Computed values

PbTiO3 [P4/mbm] by revPBE => theoretical minimum vertical band gap 1.668 eV
hexagonal AcN [P63mc] by r2SCAN => theoretical minimum vertical band gap 0.995 eV